compound  case  theory  remark  result
a-In–Ga–Zn–O with cation ratio In:Ga:Zn = 1:1:4  O atom (neighbours Ga at 1.87 Å (which has 4 O), Zn at 1.96 Å (4 O), In at 2.07 Å (4 O); 3.14 Å from the defect) at interstitial H (charge -1; as H on metal; nearest metals Zn at 1.9 Å, In at 1.9 Å, Zn at 2.2 Å, Zn at 2.5 Å and Zn at 3.2 Å)  HSE06 ΔSCF on r²SCAN geometries  not checked against measurements; a learned potential made the glass; usually not the lowest form at this charge; includes a lasting rearrangement of the glass; without the cell's charged background, about 0.2 eV higher per unit of positive charge  O 1s XPS binding energy shift vs. the mean over O atoms in the defect-free film -0.09 eV
non-crystalline Al₂O₃ on the (2̄01) plane of beta-phase Ga₂O₃  O atom (bonded to 3 Ga at 1.86 to 1.96 Å; 3.0 Å from the defect's centre; 3.1 Å into the β-Ga2O3 from the interface) at an O vacancy (charge 0; 3.1 Å into the β-Ga2O3 from the interface) in a stack  PBEsol ΔSCF on HSE06 geometries  atoms' shifts narrowly missed their lab check; one small model of the interface; the glass has partly ordered  ΔBE (O 1s, same atom, with defect minus without) -0.01 eV; initial-state O 1s binding energy shift relative to the same atom in the defect-free structure 0.11 eV; core-hole screening contribution to the O 1s shift with respect to the same atom in the absence of the defect -0.12 eV